Calculated properties

Calculations on Ga2Al2SbAs3 in #42 with PBEsol+D3(BJ) (remark: doubtful: it includes the strain energy of another functional's geometry) yield a ΔE_mix vs. P-4m2 GaAlAs2 and P-4m2 GaAlSb2 of 15.48 meV/atom.